Formula; Case; Method; Remark; Segregation energy from a substitutional site in bulk WSi2 (negative if bound) (most stable site) [eV]
C substitution for Si at the (114)[1-10] symmetric tilt GB in C11b-type WSi2; one solute atom per 0.82 nm²; DFT (PBEsol); not checked against measurements; -2.38